First-principles data

1. low-density a-InGaZnO4 (ρ = 4.75 g/cm³), In atom (bonded to 5 O at 2.08 to 2.27 Å), quenched sample no. 3, free of defects: LAK on r²SCAN geometries (remark: such values missed their lab check, which had only other elements; a learned potential made the glass) quadrupole coupling C_Q of ¹¹⁵In -48 MHz